Simulation summary

monoclinic hafnium oxide, N-H pair (N$_\text{i}$–H$_\text{i}$), net spin 0 μB at charge +2 and 1 μB at charge +1, in a metastable form at charge +2 | r2SCAN + one-dimensional multiphonon theory with HSE06 coupling (remark: a lower electronic state was found; one charge is never the lowest (negative U); one vibration describes it poorly; the host also self-traps holes; such values missed their lab check badly, and real capture can be far faster) | direct multiphonon capture cross-section at 300 K (hole capture at charge +1) 1.5e-19 cm²